{"formula": "Hf2 Ir1 Mn3 Ti2", "sg": "#47", "case": "biaxial ε∥ = +1.6%, (100) plane", "xc": "MACE-MPA-0 (machine-learned potential)", "energy relative to the unstrained cell [meV/atom]": 6.712, "mean in-plane stress, positive in tension [GPa]": 4.343}